Calculated properties

the reaction CCCC(CF2)O* → CCCC(CF)O* + F* on Al-terminated θ-CuAl2(001) was studied in harmonic transition-state theory on rev-vdW-DF2 (remark: this method missed its lab check on barriers; the surface itself rearranges), where its log10 of the reverse rate constant in s⁻¹ at 300 °C, per site at unit coverages equals -4.7. the reaction SiH3SiH2SiH2* → SiH2SiH2* + SiH3* on Si-terminated TaSi2(10-12) was studied in harmonic transition-state theory on optB88-vdW//rev-vdW-DF2 (remark: the same calculation in rev-vdW-DF2 missed its lab check on barriers; an adsorbate has partly split), where its log10 of the reverse rate constant in s⁻¹ at 300 °C, per site at unit coverages equals 2.5. Within harmonic transition-state theory on r2SCAN+rVV10//rev-vdW-DF2, the bimolecular surface reaction of MoF6 and BH2 adsorbates to MoF5 and BH2F adsorbates on the (110) face of molybdenum (remark: the same calculation in rev-vdW-DF2 missed its lab check on barriers; the path may rise further; only an estimate, as no saddle converged; further bonds break past the saddle) is found to have a log10 of the reverse rate constant in s⁻¹ at 300 °C, per site at unit coverages of 0.0. O2* dissociation to 2 O* on Cp/Ru(0001) at 1.9 Cp/nm² (1.59 nm² surface supercell) was studied in harmonic transition-state theory on r2SCAN+rVV10//rev-vdW-DF2 (remark: the same calculation in rev-vdW-DF2 missed its lab check on clean surfaces' barriers; the saddle is mainly another motion than the bond's breaking), where its log10 of the reverse rate constant in s⁻¹ at 300 °C, per site at unit coverages equals -22.4. Within harmonic transition-state theory on optB88-vdW//rev-vdW-DF2, the reaction AlH(Me-amd)* → Al(Me-amd)* + H* on Al/Co-terminated CoAl(110) (Me-amd: N,N'-dimethylacetamidinate) (remark: the same calculation in rev-vdW-DF2 missed its lab check on barriers) is found to have a log10 of the reverse rate constant in s⁻¹ at 300 °C, per site at unit coverages of 12.4. the reaction Ru(PF3)* → Ru* + PF3* on Al-terminated RuAl(100) was studied in harmonic transition-state theory on rev-vdW-DF2 (remark: this method missed its lab check on barriers; an adsorbate has partly split), where its log10 of the reverse rate constant in s⁻¹ at 300 °C, per site at unit coverages equals 0.3. Within harmonic transition-state theory on r2SCAN+rVV10//rev-vdW-DF2, the H-transfer step from adsorbed AlHCl to the Rh(111) surface, AlHCl* → AlCl* + H* (remark: the same calculation in rev-vdW-DF2 missed its lab check on barriers; the slab's lower magnetic state isn't used) is found to have a log10 of the reverse rate constant in s⁻¹ at 300 °C, per site at unit coverages of 12.8. H atom transfer from adsorbed W(OH)F4 to the Si-terminated (112) surface of tetragonal WSi2, leaving WOF4* was studied in harmonic transition-state theory on optB88-vdW//rev-vdW-DF2 (remark: the same calculation in rev-vdW-DF2 missed its lab check on barriers; a lower minimum than the products' lies just after the saddle), where its log10 of the reverse rate constant in s⁻¹ at 300 °C, per site at unit coverages equals 1.2. the reaction SiH3OCH(CH2N(CH3)2)(CH3)* → dmap* + SiH3* on Ni/Si-terminated NiSi(111) (dmap: 1-dimethylamino-2-propoxide) was studied in harmonic transition-state theory on RPBE//rev-vdW-DF2 (remark: the path may rise further; it probably has a faster way to split; only an estimate, as no saddle converged), where its log10 of the reverse rate constant in s⁻¹ at 300 °C, per site at unit coverages equals -6.7 and its reactive sticking coefficient at 300 °C (log10) equals -17.8. the O-transfer step from adsorbed WOI to the W(110) surface, WOI* → WI* + O* was studied in harmonic transition-state theory on rev-vdW-DF2 (remark: this method missed its lab check on barriers; a pose with a barely broken bond is lower; a lower minimum than the products' lies just after the saddle), where its log10 of the reverse rate constant in s⁻¹ at 300 °C, per site at unit coverages equals 7.5. Within harmonic transition-state theory on r2SCAN+rVV10//rev-vdW-DF2, the reaction AlH2(acac)* → AlH(acac)* + H* on Ni(111) (acac: acetylacetonate) (remark: the same calculation in rev-vdW-DF2 missed its lab check on barriers) is found to have a log10 of the reverse rate constant in s⁻¹ at 300 °C, per site at unit coverages of 6.3 and a reactive sticking coefficient at 300 °C (log10) of 0.0. Within harmonic transition-state theory on rev-vdW-DF2, the CHCHCHCC* → CHCHCH* + C2* step on the Si-terminated PtSi(011) surface, indexed with b < a < c (remark: this method missed its lab check on barriers) is found to have a log10 of the reverse rate constant in s⁻¹ at 300 °C, per site at unit coverages of 4.5. the SiCl3F(a) → SiCl2F(a) + Cl(a) step on the C49-TiSi2(021) slab terminated by Si (bulk cell with a < c < b) was studied in harmonic transition-state theory on RPBE//rev-vdW-DF2 (remark: the saddle is mainly another motion than the bond's breaking), where its log10 of the reverse rate constant in s⁻¹ at 300 °C, per site at unit coverages equals -0.8 and its reactive sticking coefficient at 300 °C (log10) equals -13.6. SiF2I2* → SiFI2* + F* on the Si-terminated NbSi2(10-12) surface was studied in harmonic transition-state theory on RPBE//rev-vdW-DF2 (remark: a lower path, on which other bonds change too, may exist; DFT didn't follow the whole path), where its log10 of the reverse rate constant in s⁻¹ at 300 °C, per site at unit coverages equals 1.8 and its reactive sticking coefficient at 300 °C (log10) equals -14.0. the reaction SiI3N(CH3)2* → SiI2N(CH3)2* + I* on Si-terminated Mo3Si(110) was studied in harmonic transition-state theory on r2SCAN+rVV10//rev-vdW-DF2 (remark: the same calculation in rev-vdW-DF2 missed its lab check on barriers; DFT didn't follow the whole path), where its log10 of the reverse rate constant in s⁻¹ at 300 °C, per site at unit coverages equals -4.4 and its reactive sticking coefficient at 300 °C (log10) equals 0.0. CH3NH2* → CH2NH2* + H* on the Al-terminated Al3Ta(110) surface was studied in harmonic transition-state theory on optB88-vdW//rev-vdW-DF2 (remark: the same calculation in rev-vdW-DF2 missed its lab check on barriers; a lower minimum than the products' lies just after the saddle), where its log10 of the reverse rate constant in s⁻¹ at 300 °C, per site at unit coverages equals 2.0. Within harmonic transition-state theory on optB88-vdW//rev-vdW-DF2, the reaction Co(tmeda)Cl2* + SiI3* → Co(tmeda)Cl* + SiClI3* on Co/Si-terminated CoSi(100) (tmeda: tetramethylethylenediamine) (remark: the same calculation in rev-vdW-DF2 missed its lab check on barriers; an adsorbate has partly split; close to its periodic image, so may depend on the cell's size; the barrier may be too low, as DFT didn't follow the whole path; the barrier may be far too high, as the path may not begin at the reactant's lowest pose) is found to have a log10 of the reverse rate constant in s⁻¹ at 300 °C, per site at unit coverages of 2.4. Within harmonic transition-state theory on r2SCAN+rVV10//rev-vdW-DF2, the reaction BHF2* → BF2* + H* on Ir(111) (remark: the same calculation in rev-vdW-DF2 missed its lab check on barriers; no saddle was found on the path; a reactant or product has no intact minimum) is found to have a log10 of the reverse rate constant in s⁻¹ at 300 °C, per site at unit coverages of 2.1. the reaction Ti(C2H4)F3* → TiF3* + C2H4* on Al-terminated γ-TiAl(110) was studied in harmonic transition-state theory on RPBE//rev-vdW-DF2 (remark: may include the slab's own magnetism), where its log10 of the reverse rate constant in s⁻¹ at 300 °C, per site at unit coverages equals 13.1. the H-transfer step from adsorbed CH3CH2CH3 to the Co(0001) surface, CH3CH2CH3* → CH3CH2CH2* + H* was studied in harmonic transition-state theory on RPBE//rev-vdW-DF2, where its log10 of the reverse rate constant in s⁻¹ at 300 °C, per site at unit coverages equals 7.9 and its reactive sticking coefficient at 300 °C (log10) equals -14.8. Within harmonic transition-state theory on optB88-vdW//rev-vdW-DF2, the surface reaction SiF4(a) → SiF3(a) + F(a) on the Si termination of tetragonal MoSi2(112) in the presence of 14.5 preadsorbed F atoms per nm² (1.24 nm² surface supercell) (remark: the same calculation in rev-vdW-DF2 missed its lab check on clean surfaces' barriers; the surface itself rearranges; the layer rearranges into a higher form than its reference, and a lower one may exist; an adsorbed state may be short-lived; the layer has a lower arrangement that the search missed; counts from the reactant's rearranged layer; the top may be too high, as its layer is in a higher form than the reactant's; may include a further rebuilding of the surface; only an estimate, as no saddle converged) is found to have a log10 of the reverse rate constant in s⁻¹ at 300 °C, per site at unit coverages of -8.5. Within harmonic transition-state theory on RPBE//rev-vdW-DF2, the reaction Sc(acac)3* → Sc(acac)2* + acac* on Al/Sc-terminated Al3Sc(111) (acac: acetylacetonate) (remark: DFT didn't follow the whole path) is found to have a log10 of the reverse rate constant in s⁻¹ at 300 °C, per site at unit coverages of 11.6 and a reactive sticking coefficient at 300 °C (log10) of -17.7. Within harmonic transition-state theory on RPBE//rev-vdW-DF2, the O-transfer step from adsorbed HCOOH to the Cu(111) surface, HCOOH* → CHOH* + O* is found to have a log10 of the reverse rate constant in s⁻¹ at 300 °C, per site at unit coverages of 10.1 and a reactive sticking coefficient at 300 °C (log10) of -24.8. Within harmonic transition-state theory on rev-vdW-DF2, the reaction SiOCH(CH2N(CH3)2)(CH3)* → dmap* + Si* on Ni-terminated δ-Ni2Si(100) (axes b < a < c) (dmap: 1-dimethylamino-2-propoxide) (remark: this method missed its lab check on barriers; the surface itself rearranges; the saddle has no imaginary mode on a rigid slab) is found to have a log10 of the reverse rate constant in s⁻¹ at 300 °C, per site at unit coverages of 6.2.